First-principles data

Formula; Symmetry; Theory; Electron density-of-states effective mass [m0]; Conduction band effective density of states Nc at room temperature [cm⁻³]; Energy separation to the next conduction band [eV]; Effective mass of holes [m0]; DOS effective mass m*_DOS (holes) [m0]; 300 K effective density of valence-band states NV [cm⁻³]
KCd₂GaO₄; No. 121; DFT-r2SCAN; 0.22; 2.7e+18; 4.97; 1.6; 4.2; 2.2e+20
La2MgSiO6; R-3; DFT-r2SCAN; 1.5; 4.5e+19; 0.00; 2.0; 5.2; 3e+20
CaCu₂SiS₄; No. 121; DFT-r2SCAN; 1.1; 2.9e+19; 0.11; 0.98; 1.6; 4.9e+19
RbNaCd₃O₄; No. 8; DFT-r2SCAN; 0.25; 3.2e+18; 3.69; 2.7; 4.2; 2.1e+20